| compound | symmetry | system | functional | remark | surface energy σ [J/m2] | expt. |
|---|---|---|---|---|---|---|
| lanthanum copper oxytelluride | P4/nmm | (101) surface plane | DFT (r2SCAN) | - | 0.65 | - |
| GeOZr₃ | Cmcm | (130) surface plane | DFT (r2SCAN) | - | 1.42 | - |
| HfReTa | Imma | (031) surface plane | DFT (r2SCAN) | - | 3.16 | - |
| AsBa₄BiO | I4mm | (001) surface plane | r2SCAN+rVV10 | - | 0.50 | - |
| tetragonal platinum(II) oxide | - | (210) surface plane | DFT (r2SCAN) | - | 1.17 | - |
| In₂Se₄Te | I4/m | (100) surface plane | r2SCAN+rVV10 | - | 0.36 | - |
| Cd5Al2Te8 | I-4m2 | (112) surface | DFT (r2SCAN) | - | 0.27 | - |
| tetragonal cesium azide | I4/mcm | (101) surface plane | DFT (r2SCAN) | - | 0.21 | - |
| Al8GeO14 | Pmc21 | (110) surface | DFT (r2SCAN) | - | 1.85 | - |
| AsBa₄Br₂S | P2/m | (111) surface plane | r2SCAN+rVV10 | - | 0.44 | - |
| ErCuSe2 | P3m1 | (10-13) surface | DFT (r2SCAN) | - | 0.47 | - |
| Ca₂O₄Ti | Pbam | (101) surface plane | DFT (r2SCAN) | - | 0.92 | - |
| ZrO2 | P42/nmc | (102) surface | r2SCAN+rVV10 | - | 1.74 | ZrO2 (tetragonal, P42/nmc): mean surface energy 0.9 J/m² (powder, nanostructure, surface enthalpy, nanocrystalline, area from XRD crystallite size, oxide melt solution calorimetry) |
| Bi2TiO5 | Cmc21 | (010) surface | r2SCAN+rVV10 | - | 0.89 | - |
| Ga₅O₁₂Sc₃ | Ia3̄d | (100) surface plane | DFT (r2SCAN) | - | 1.51 | - |
| Li2EuGeSe4 | I-42m | (101) surface | DFT (r2SCAN) | - | 0.50 | - |
| orthorhombic LaGaO3 | Pnma | (001) surface | DFT (r2SCAN) | - | 1.35 | - |
| Nb₇Ta₃ | C2/m | (111) surface plane | DFT (r2SCAN) | - | 2.57 | - |
| D022 titanium trialuminide | - | (112) surface plane | DFT (r2SCAN) | - | 1.62 | - |
| MoRh2 | Pnma | (210) surface | DFT (r2SCAN) | - | 2.79 | - |
| MgGa2Te4 | I-4 | (101) surface | r2SCAN+rVV10 | may be polar | 0.50 | - |
| LiZnPO4 | Pna21 | (201) surface | DFT (r2SCAN) | may be polar | 0.77 | - |
| Cu₂GaHf | P6₃/mmc | (202̄3) surface plane | DFT (PBEsol) | - | 2.11 | - |
| Ca₃PbSe₄ | Pm3̄m | (310) surface plane | r2SCAN+rVV10 | - | 0.66 | - |
| Lu₆STe₂ | P2₁/c | (104̄) surface plane | DFT (r2SCAN) | - | 0.90 | - |
| Sr3UN4 | Fmm2 | (001) surface | DFT (r2SCAN) | - | 1.11 | - |
| clinopyroxene magnesium metagermanate | - | (010) surface plane | DFT (r2SCAN) | - | 1.04 | - |
| O₈S₂ScTl | P3̄m1 | (0001) surface plane | r2SCAN+rVV10 | may be polar | 0.96 | - |
| B₃TiV | Cmcm | (111) surface plane | DFT (r2SCAN) | - | 3.37 | - |
| BCNa | P6₃/mmc | (0001) surface plane | DFT (r2SCAN) | may be polar | 1.77 | - |
| Au₃Cd₅Rb | Cmcm | (023) surface plane | DFT (r2SCAN) | - | 0.56 | - |
| Pm3Er | P63/mmc | (20-23) surface | DFT (r2SCAN) | - | 1.00 | - |